germanium / DFT-r2SCAN / E_form: 0.00 eV/atom
cubic Gd12Co6Pb (Im-3) / DFT-r2SCAN / E_form: -0.14 eV/atom
cubic MnOs (Pm-3m) / DFT-r2SCAN / E_form: -0.05 eV/atom
rhombohedral In2Te2S (R3m) / r²SCAN+rVV10 / E_form: -0.49 eV/atom